{"compound": "Co2ZnSi", "space_group": "P4/mmm", "system": "(110) surface, 15.2 Å film", "method": "r²SCAN", "γ_surf [J m-2]": 2.1}
{"compound": "TaNi4P2 (0 0 1) surface", "space_group": "P4_2/mnm", "system": "3.5-Å-thick slab", "method": "MACE-MPA-0 (machine-learned potential)", "γ_surf [J m-2]": 1.7}
{"compound": "Cd4S3Se", "space_group": "C2/m", "system": "(010) surface, 9.6 Å film", "method": "LDA", "remark": "doubtful: it includes the strain energy of another functional's geometry", "γ_surf [J m-2]": 0.8}
{"compound": "Ca3InO (11-20) surface", "space_group": "P6_3/mmc", "system": "10.2-Å-thick slab", "method": "HISS", "remark": "doubtful: it includes the strain energy of another functional's geometry", "γ_surf [J m-2]": 0.9}
{"compound": "Sc5Pd4Al (1 1 0) surface", "space_group": "P4/mmm", "system": "4.6-Å-thick slab", "method": "HSE06", "remark": "doubtful: it includes the strain energy of another functional's geometry", "γ_surf [J m-2]": 1.3}
{"compound": "PdNi2Sn4 (0 0 1) surface", "space_group": "C2/m", "system": "10.1-Å-thick slab", "method": "PET-OMat-S (machine-learned potential)", "γ_surf [J m-2]": 0.8}
{"compound": "La2AgCu", "space_group": "P4/mmm", "system": "(110) surface, 7.9 Å film", "method": "HISS", "remark": "doubtful: it includes the strain energy of another functional's geometry", "γ_surf [J m-2]": 0.8}
{"compound": "LuBiO4 (0 1 0) surface", "space_group": "C2/c", "system": "16.4-Å-thick slab", "method": "SevenNet-l3i5 (machine-learned potential)", "γ_surf [J m-2]": 1.2}
{"compound": "MgYAl4 (1 0 0) surface", "space_group": "Immm", "system": "11.2-Å-thick slab", "method": "LDA", "remark": "doubtful: it includes the strain energy of another functional's geometry", "γ_surf [J m-2]": 1.2}
{"compound": "SrRh2SiGe", "space_group": "P4/nmm", "system": "(110) surface, 6.3 Å film", "method": "optB86b-vdW", "remark": "doubtful: it includes the strain energy of another functional's geometry", "γ_surf [J m-2]": 1.3}
{"compound": "CuClI (1 0 0) surface", "space_group": "P-1", "system": "16.2-Å-thick slab", "method": "r2SCAN+D4+SOC", "remark": "doubtful: it includes the strain energy of another functional's geometry", "γ_surf [J m-2]": 0.3}
{"compound": "V7W6 (10-11) surface", "space_group": "R-3m", "system": "12.6-Å-thick slab", "method": "r²SCAN", "γ_surf [J m-2]": 3.2}
{"compound": "CdHg3Te4", "space_group": "R3m", "system": "(11-20) surface, 9.2 Å film", "method": "r²SCAN", "γ_surf [J m-2]": 0.2}
{"compound": "HfPd4Zn5 (1 1 0) surface", "space_group": "P4/mmm", "system": "6.5-Å-thick slab", "method": "PBEsol", "γ_surf [J m-2]": 1.5}
{"compound": "CoAl3 (1 0 0) surface", "space_group": "P4_2/mnm", "system": "9.3-Å-thick slab", "method": "OFR2", "remark": "doubtful: it includes the strain energy of another functional's geometry", "γ_surf [J m-2]": 2.0}
{"compound": "FePt2Ni6 (0 0 1) surface", "space_group": "C2/m", "system": "14.4-Å-thick slab", "method": "optPBE-vdW", "remark": "doubtful: it includes the strain energy of another functional's geometry", "γ_surf [J m-2]": 2.2}